Within GGA-PBE, LiAlH4 in I41/a (+2% uniaxial strain along [001]) is found to have a hole mass (harmonic mean over directions) of 4.611 m_e.
Si (silicon) in C2/m (+3.6% [100] uniaxial strain) was studied in GGA-PBE, where its electron effective mass equals 0.27 m_e. When unstrained Si (phase not stated) is measured, the electron mass is 0.19 m_e (smallest effective mass).
LuCu₂Tl in Fm3̄m was studied in PBE+D3(BJ), where its formation energy equals -0.16 eV/atom.
CsBr in P63/mmc was studied in GGA-PBEsol, where its density equals 3.060 g/cm³, its mean distance to the nearest neighbour equals 3.527 Å, its lattice constant a equals 6.109 Å, its lattice constant c equals 7.146 Å and its shortest distance from Cs to another atom equals 3.527 Å. In experiments on CsBr (CsCl structure, Pm-3m), the density is 4.45 g/cm³ (293 K, X-ray).
TaW3S8 in Pmm2 was studied in r²SCAN+D3(BJ), where its longest distance from W to its first shell of neighbours equals 2.414 Å.
Within r²SCAN, PdNi₃GeSi₃ in Pm (+2% biaxial strain parallel to (100)) is found to have a volume of 13.3 Å³/atom.
willemite-II silicon nitride in I4̄3d was studied in PW91, where its energy relative to the P63/m structure equals 82.97 meV/atom.
Within rev-vdW-DF2, 1T-GeSe2 in P-3m1 (on the lattice of SnSe2) is found to have a mean Fermi velocity of 3.139 10⁵ m/s.